Computed values

Formula  Space group  Functional  Result
ordered Na0.5Li2.5Sn2  R3m  r2SCAN meta-GGA  absorptive part of the interband relative permittivity at 0.5 eV 66; absorptive part of the interband relative permittivity at 0.75 eV 36; absorptive part of the interband relative permittivity at 1 eV 13; absorptive part of the interband relative permittivity at 1.25 eV 12; absorptive part of the interband relative permittivity at 1.5 eV 13; absorptive part of the interband relative permittivity at 2 eV 14
SrLaAgGe  F-43m  r2SCAN meta-GGA  absorptive part of the interband relative permittivity at 3 eV 7.3; absorptive part of the interband relative permittivity at 5 eV 4.6